First-principles data

formula, space group, theory, result
hexagonal RhCo3, No. 194, DFT-PBE, calculated density 9.78 g/cm3; decomposition energy (negative if stable) 16 meV per atom; E_coh 5.18 eV per atom; total DOS at the Fermi energy 0.95 per eV per atom
rhombohedral Be2BO3HF2, No. 155, DFT-HSE06, formation energy from the elements -2.62 eV per atom
LiTlPo, Pnma, r2SCAN+rVV10, shear modulus 12 GPa; Young's modulus (Y) 30.9 GPa
CsClF2, R-3m, r2SCAN+rVV10, atomic volume 21.0 Å^3/atom
monoclinic ULu2O5, No. 8, DFT-r2SCAN, calculated density 9.83 g/cm3; decomposition energy (negative if stable) 94 meV per atom; E_coh 7.24 eV per atom
monoclinic MoSCl3, No. 15, DFT-PBE, calculated density 2.72 g/cm3; decomposition energy (negative if stable) 15 meV per atom; E_coh 3.56 eV per atom
P2S8, C2/c, r2SCAN+D4, formation energy from the elements -0.07 eV per atom
monoclinic LaCI, No. 12, HSE06+D3, atomic volume 26.8 Å^3/atom
orthorhombic TiCl3, No. 58, DFT-PBE, magnetic moment 0.25 μB/atom
orthorhombic SnHgTl2Te4, No. 21, r2SCAN+rVV10, magnetic moment 0.00 μB/atom
GaHfTaO6, P312, r2SCAN+rVV10, magnetic moment 0.00 μB/atom
MnBiAs2, Fd-3m, DFT-r2SCAN, magnetic moment 1.01 μB/atom
tetragonal OsThSi3, No. 107, DFT-r2SCAN, formation energy from the elements -0.69 eV per atom
monoclinic ScSO4Br, No. 15, r2SCAN+rVV10, magnetic moment 0.00 μB/atom
monoclinic Mo2CrO8, No. 12, r2SCAN+U, magnetic moment 0.00 μB/atom
monoclinic CoTeSe, No. 14, DFT-r2SCAN, formation energy from the elements -0.24 eV per atom